Computed values

Q: What does HSE give for Cd substituting for Nb (5-fold site) in gamma-Nb4N3 in I4/mmm (1 in 20) (remark: doubtful: it includes the strain energy of another functional's geometry)?
A: The substitution energy is 3.55 eV.

Task: estimate the HSE result for Cu on the Pd site in PdIr₉W₂ in P4/mmm (1 in 4).
Answer: substitution energy -0.09 eV

Q: What does LDA give for Co on the Cu site in SnCuBa in P6̄m2 (1 in 8) (remark: doubtful: it includes the strain energy of another functional's geometry)?
A: The substitution energy is 0.84 eV.

Q: What does MACE-MPA-0 (machine-learned potential) give for Cd substituting for Y (site 2 of 2) in YSi3 in I4/mmm (1 in 8)?
A: The substitution energy is 3.15 eV.

Q: What does vdW-DF-cx give for In on the Sn site in SnAuZr₆ in Pm3̄ (1 in 4) (remark: doubtful: it includes the strain energy of another functional's geometry)?
A: The substitution energy is 0.69 eV.

Q: What does GGA-PBEsol give for Ni substituting for Mn (next to 4 Al and 8 Mn) in Mn2FeAl in P4mm (1 in 16) (remark: doubtful)?
A: The substitution energy is -0.37 eV.

Q: What does r2SCAN+D3(BJ)-ATM give for Zr substituting for Ca (next to 4 Ag and 4 Zn) in Ca3Ag2Zn in P4/mmm (1 in 12)?
A: The substitution energy is 0.28 eV.

Task: estimate the r²SCAN result for Ta substituting for Ru in RuAl2 in I4/mmm (1 in 9).
Answer: substitution energy 3.16 eV